Simulation summary

Formula & Symmetry & Case & experiment & Method & Result \\
\hline
Li2AlBO4 & I-4 & - & - & r²SCAN & crystallographic density Dx 2.79 g/cm^3; energy above the convex hull of competing phases 41 meV per atom; atomisation energy per atom 5.76 eV/atom \\
KCuCl3 & Ibam & - & KCuCl3 (monoclinic, P21/c): density = 2.86 g/cm³ & r²SCAN+U & crystallographic density Dx 2.92 g/cm^3 \\
Tl2MoO6 & C2/c & - & - & r²SCAN & crystallographic density Dx 8.46 g/cm^3; energy above the convex hull of competing phases 16 meV per atom; atomisation energy per atom 4.33 eV/atom \\
TiGeMoS4 & P3m1 & - & - & r²SCAN+rVV10 & crystallographic density Dx 4.35 g/cm^3; energy above the convex hull of competing phases 147 meV per atom; atomisation energy per atom 4.83 eV/atom; density of states at the Fermi level 0.27 per eV per atom \\
Ni3GaP3 & Cm & - & - & r²SCAN+rVV10 & crystallographic density Dx 6.19 g/cm^3; energy above the convex hull of competing phases 159 meV per atom; atomisation energy per atom 4.42 eV/atom; density of states at the Fermi level 0.35 per eV per atom \\
Hf3CN & R3m & - & - & r²SCAN & crystallographic density Dx 12.98 g/cm^3; energy above the convex hull of competing phases 18 meV per atom; atomisation energy per atom 7.56 eV/atom; density of states at the Fermi level 0.60 per eV per atom \\
Ti5As2 & Pnma & - & - & r²SCAN+rVV10 & crystallographic density Dx 5.71 g/cm^3; energy above the convex hull of competing phases 79 meV per atom; atomisation energy per atom 5.15 eV/atom; density of states at the Fermi level 0.60 per eV per atom \\
CoBTe3 & P4/nmm & - & - & r²SCAN+rVV10 & crystallographic density Dx 6.61 g/cm^3; energy above the convex hull of competing phases 294 meV per atom; atomisation energy per atom 3.59 eV/atom; density of states at the Fermi level 0.50 per eV per atom \\
ScIrS3 & P21/m & - & - & r²SCAN+rVV10 & crystallographic density Dx 6.02 g/cm^3; energy above the convex hull of competing phases 102 meV per atom; atomisation energy per atom 5.47 eV/atom; density of states at the Fermi level 0.28 per eV per atom \\
potassium monoferrite (KFeO2) & Pnnm & - & - & r²SCAN+U & crystallographic density Dx 2.41 g/cm^3 \\
Ti2RuO6 & P21/c & - & - & r²SCAN+U & crystallographic density Dx 5.14 g/cm^3 \\
Fe2W3O12 & Pc & - & Fe2W3O12 (tetragonal): density = 7150 kg/m³ & r²SCAN+U & crystallographic density Dx 6.01 g/cm^3; energy above the convex hull of competing phases 57 meV per atom \\
Ca3Co3Fe2O12 & Pm & - & - & r²SCAN+U & crystallographic density Dx 4.88 g/cm^3; energy above the convex hull of competing phases 139 meV per atom; density of states at the Fermi level 0.17 per eV per atom \\
phosphorus(V) nitride (P3N5) & Cmc21 & ISPIN = 1 & P3N5 (phase not stated): density = 2.77 g/cm³ (crystal or theoretical maximum density) & r²SCAN+rVV10 & crystallographic density Dx 3.12 g/cm^3; atomisation energy per atom 4.63 eV/atom \\
LiCa2BiO & P4/mmm & - & - & r²SCAN+rVV10 & crystallographic density Dx 5.14 g/cm^3; energy above the convex hull of competing phases 63 meV per atom; atomisation energy per atom 4.12 eV/atom \\
NiGe3 & P-3m1 & - & - & r²SCAN & crystallographic density Dx 6.93 g/cm^3; energy above the convex hull of competing phases 190 meV per atom; atomisation energy per atom 4.01 eV/atom; density of states at the Fermi level 0.35 per eV per atom \\
γ-Ge3N4 & Fd-3m & - & density = 6.57 g/cm³ (γ, spinel) & r²SCAN & crystallographic density Dx 6.56 g/cm^3; energy above the convex hull of competing phases 108 meV per atom; atomisation energy per atom 4.46 eV/atom \\
TiSi2N4 & P63mc & - & - & r²SCAN & crystallographic density Dx 3.59 g/cm^3; energy above the convex hull of competing phases 102 meV per atom; atomisation energy per atom 6.06 eV/atom \\
Fe2AlGe & I4/mmm & - & - & r²SCAN & crystallographic density Dx 7.00 g/cm^3; energy above the convex hull of competing phases 193 meV per atom; atomisation energy per atom 4.18 eV/atom; density of states at the Fermi level 0.57 per eV per atom \\
BiPtTiO6 & C2 & - & - & r²SCAN+rVV10 & crystallographic density Dx 8.69 g/cm^3; energy above the convex hull of competing phases 91 meV per atom; atomisation energy per atom 5.11 eV/atom \\
MgSb2SiTe6 & P3 & - & - & r²SCAN+rVV10 & crystallographic density Dx 5.54 g/cm^3; energy above the convex hull of competing phases 47 meV per atom; atomisation energy per atom 2.99 eV/atom; density of states at the Fermi level 0.11 per eV per atom \\
WBi & Pnma & - & - & r²SCAN+rVV10 & crystallographic density Dx 14.74 g/cm^3; energy above the convex hull of competing phases 878 meV per atom; atomisation energy per atom 4.59 eV/atom; density of states at the Fermi level 0.84 per eV per atom \\
BaSrY2S5 & C2/m & - & - & r²SCAN & crystallographic density Dx 3.95 g/cm^3; energy above the convex hull of competing phases 37 meV per atom; atomisation energy per atom 5.43 eV/atom \\
YIn3O6 & P21/c & - & - & r²SCAN & crystallographic density Dx 6.75 g/cm^3; atomisation energy per atom 5.15 eV/atom \\